* NiAlCr4S8 (F-43m): DFT-r2SCAN average spin moment per Ni atom including induced moments 0.99 Bohr magnetons, average spin moment per Cr atom including induced moments 2.94 Bohr magnetons